When a neutral missing Sb atom (VSb) in rhombohedral K₂RbSbBr₆ [R3] (supercell size: 40 atoms) is calculated with DFT-PBEsol, the cell spin magnetic moment is 3 μ_B and the maximum atom-resolved spin moment is 0.418 μ_B. When orthorhombic Au₃PtLa [Imm2] is calculated with optB88-vdW (remark: doubtful: it includes the strain energy of another functional's geometry), the ΔH_f is -0.61 eV/atom. When orthorhombic Bi₂MgBaO₅ [Immm] is calculated with TPSS, the calculated E_g is 1.60 eV. We ran hybrid DFT (HSE06) on orthorhombic Cd₂Sr [Imma] and found that its calculated E_g is 0.00 eV.